DFT results

Compound & Space group & Theory & Remark & Result \\
\hline
SnPdRuMn & I-4m2 & r²SCAN & - & N(E$_F$) with SOC 0.21 per eV per atom \\
Sn$_2$Ni$_2$Mg$_3$ & R-3m & r²SCAN & - & PDOS(E$_F$) of nickel 3d orbitals per eV per atom of Ni 0.38; PDOS(E$_F$) of tin 5s orbitals per eV per atom of Sn 0.040; PDOS(E$_F$) of tin 5p orbitals per eV per atom of Sn 0.36 \\
Heusler InAg$_2$Tb & - & r²SCAN & - & bare Drude plasma energy 4.87 eV; energy of the lowest-lying plasmon 11.78 eV; absorptance averaged over the solar spectrum in the opaque limit 44 %; luminous transmittance T$_{lum}$ for a 10 nm thin film 24 %; average imaginary part of the interband relative permittivity (800–2500 nm) 20 \\
Sr2Pt3GaSn4 & P-4m2 & r²SCAN & - & 400–700 nm absorption cross section per volume of a sphere in water in the small-particle limit 25 μm²/μm³; 700–1350 nm absorption cross section per volume of a sphere in water in the small-particle limit 5.4 μm²/μm³ \\
chromium diboride (CrB$_2$) & P6$_3$/mmc & r²SCAN & - & 400–700 nm absorption cross section per volume of a sphere in water in the small-particle limit 9.6 μm²/μm³; 700–1350 nm absorption cross section per volume of a sphere in water in the small-particle limit 5.6 μm²/μm³ \\
CaFeCoAs₂ & I-4m2 & r²SCAN & metallic, and in good metals electrons carry most of the heat & bulk modulus divided by modulus of rigidity 2.11; longitudinal speed of sound 4.22 km/s; transverse sound velocity 2.27 km/s; Debye-averaged speed of sound 2.54 km/s; Debye temperature 290 K; κ$_{ph}$,min 0.72 W/mK \\
Pu$_3$RbF$_{10}$ & C2/m & r2SCAN+U & - & magnitude of the Pu spin magnetic moment with spin-orbit coupling 4.24 μ_B; total spin mag. moment incl. SO coupling 14.55 μB per formula unit \\
CoZnRb$_2$F$_6$ & Fm-3m & HSE & - & largest unsigned sphere-projected magnetic moment among cobalt sites 2.67 μ_B \\